First-principles data

| Compound | Space group | System | Functional | Remark | Result |
|---|---|---|---|---|---|
| AgSbO2 | Pma2 | - | rev-vdW-DF2 | - | unit-cell edge length a 4.338 Å; b lattice parameter 5.646 Å; lattice parameter c 5.140 Å; mass density 6.902 g/cc; nearest-neighbor distance averaged over all atoms 2.062 Å |
| ZrTiSi3 | Cmmm, no. 65 | - | GGA-PBEsol | - | bulk elastic modulus 121 GPa |
| Sn3SSe2Te3 | P3m1, no. 156 | in the Pt3SSe2Te3 lattice | HSEsol | doubtful | N(E) within ~0.2 eV of EF 0.239 states/eV per atom |
| C18H16N2O4 | P-1, no. 2 | (100) in-plane biaxial strain of -2% | PBEsol0 | - | theoretical minimum direct band gap 4.306 eV |